Crystal  Symmetry  Functional  Remark  E_f [eV atom⁻¹]
Mg3Y3ZnSi2  P-62m, no. 189  PET-OMat-S (machine-learned potential)  -  -0.54
BaCuGe3  I4mm, no. 107  vdW-DF2  -  -0.31
In7NP6  I-4m2, no. 119  PET-OMAD-S (machine-learned potential)  -  -0.12
ordered In0.2Ga0.4Al0.4Sb  Cm, no. 8  r2SCAN  -  -0.24
Pb3SnS4  R-3m  r2SCAN  -  -0.62
cubic BAs  F-43m  r2SCAN+SOC  doubtful: it includes the strain energy of another functional's geometry  -0.11
NaAg3Sr2S4  Cm, no. 8  r2SCAN+rVV10  doubtful: it includes the strain energy of another functional's geometry  -1.26
Pb3CdSnS5  R3m, no. 160  PET-OMat-S (machine-learned potential)  -  -0.51
V2GaC  R3m  OFR2  doubtful: it includes the strain energy of another functional's geometry  -0.58
Y4S2TeSeH4  C2/m, no. 12  optB88-vdW  doubtful: it includes the strain energy of another functional's geometry  -1.55
chalcopyrite copper gallium sulfide  -  HSE06  -  -0.74
ZrSnTe  P4/nmm  PBEsol  -  -0.77
PdAu2In  F-43m, no. 216  optB86b-vdW  -  -0.24
LiCu2BiS4  I-42m, no. 121  r2SCAN+SOC  -  -0.46
ScRhAu2  P4/mmm, no. 123  PET-MAD-S 1.6 (machine-learned potential)  -  -0.68
LaInGe2  P-3m1, no. 164  HSE06  -  -0.55